[r2SCAN] Ba3In2O6 (#139): mean linear thermal expansion (100 K) = 9.0 ppm/K, mean linear thermal expansion (200 K) = 12.1 ppm/K, mean linear thermal expansion (300 K) = 13.3 ppm/K, mean linear thermal expansion (400 K) = 13.9 ppm/K, mean linear thermal expansion (500 K) = 14.2 ppm/K, mean linear thermal expansion (700 K) = 14.5 ppm/K
[r2SCAN] rhombohedral BiAlO3 (#161): mean linear thermal expansion (100 K) = 3.9 ppm/K, mean linear thermal expansion (200 K) = 6.3 ppm/K, mean linear thermal expansion (300 K) = 7.6 ppm/K, mean linear thermal expansion (400 K) = 8.3 ppm/K, mean linear thermal expansion (500 K) = 8.6 ppm/K, mean linear thermal expansion (700 K) = 9.0 ppm/K